At the r2SCAN level, the (11-20) surface of Ba2Pt6SiAs (R-3m) (10.0 Å film) shows a mean distance to the nearest neighbour of 2.573 Å, a distance between the film's outermost nuclei of 9.146 Å and a shortest distance between two atoms of 2.397 Å.
According to r2SCAN, a (10-10)-oriented surface of hexagonal Ti2CSb (P6_3/mmc, hexagonal) (5.6 Å film) has a mean distance to the nearest neighbour of 2.264 Å, a distance between the film's outermost nuclei of 4.705 Å and a shortest distance between two atoms of 2.020 Å.
According to r2SCAN+rVV10, a sheet of monoclinic HfZrPtSe6 (Cm, monoclinic) (1 layer) has a mean distance to the nearest neighbour of 2.576 Å, a height between the outermost atoms of 3.257 Å, a lattice constant a of 3.750 Å and a lattice constant b of 18.75 Å.
According to HSE06, the (001) surface of ScBiO3 (P21/c) (11.3 Å film) has a mean distance to the nearest neighbour of 2.069 Å, a distance between the film's outermost nuclei of 9.915 Å and a shortest distance between two atoms of 1.967 Å.